Computed values

Compound & System & Method & Mg-Cl distance [Å] & Mg-N distance [Å] & Cl-Mg-N angle [degrees] \\
\hline
gaseous MgCl(NiPr2) & name: chloro(diisopropylamido)magnesium & ωB97X-D3(BJ) & 2.187 & 1.891 & 180 \\